DFT results

[PET-OMat-S (machine-learned potential)] hexagonal Re3Co3Pt2 (#187) (remark: without LO-TO splitting): highest zone-center phonon frequency = 217 cm⁻¹